Calculated properties

Compound & Symmetry & Case & Functional & C$_{44}$ [GPa] & Largest single-site spin moment (m$_{max}$) [μ_B] & Poisson's ratio (Voigt–Reuss–Hill average) & Polycrystalline longitudinal sound velocity [km s⁻¹] & S-wave velocity of the polycrystalline material [km s⁻¹] & Debye temperature derived from elastic moduli [K] \\
\hline
MnCdC$_{2}$O$_{6}$ & R-3, #148 & at the lattice parameters of MnFeC$_{2}$O$_{6}$ & DFT-PBEsol & 52.42 & 3.992 & 0.375 & 6.801 & 3.041 & 479.4 \\